Calculated properties

Q: What does r²SCAN molecular dynamics give for the recoil ejection of Ta from the surface of bare cubic TaN(100) (kick along the outward normal to the Ta atom, which has 5 Ta-N bonds to the surface and lies 0.35 Å below the highest atom, 0.77 nm² cell at 0 K, one trajectory after a recoil of 9.477 eV)?
A: The Ta height change z(16.41 fs) − z(0) is 0.51 angstrom, the Ta height change z(36.06 fs) − z(0) is 1.07 angstrom, the Ta height change z(55.71 fs) − z(0) is 1.56 angstrom, the Ta height change z(78.17 fs) − z(0) is 2.02 angstrom, the Ta height change z(109.04 fs) − z(0) is 2.50 angstrom and the Ta height change z(151.15 fs) − z(0) is 3.01 angstrom.